First-principles data

formula & symmetry & functional & Te 5s orbital occupancy per atom & occupied Te 5s band centre relative to the VBM [eV] & Te 5p orbital occupancy per atom & occupied Te 5p band centre relative to the VBM [eV] & O 2p orbital occupancy per atom & occupied O 2p band centre relative to the VBM [eV] \\
\hline
trigonal HgGeTeO₆ & #149 & DFT (r2SCAN) & 0.7 & -9.85 & 1.3 & -5.47 & 5.0 & -2.80 \\